## gaseous CuMe, name: methylcopper
ωB97M-V//ωB97X-D3(BJ) results
Cu-centred 4s character of the orbital holding the additional electron in the structurally relaxed anion: 58 %
C-centred 2p character of the orbital holding the additional electron in the structurally relaxed anion: 13 %
C-centred 2s character of the orbital holding the additional electron in the structurally relaxed anion: 4 %
Cu-centred 3d character of the orbital holding the additional electron in the structurally relaxed anion: 4 %
contribution from outside the free atoms' occupied shells to the extra electron's orbital in the optimised anion: 21 %
RMS radius of the excess-electron orbital in the relaxed anion: 2.9 Å